Calculated properties

compound; symmetry; case; method; result
Hf2MnIr2NiAl2; P-4m2, No. 115; -; GGA-PBEsol; V/N 14.5 Å³/atom
HfTi2Se; -; (110) film, about 10 Å thick (on the ordered crystal's own axes), with Mn for the outermost Ti; GGA-PBEsol; E_vac − E_F 4.08 eV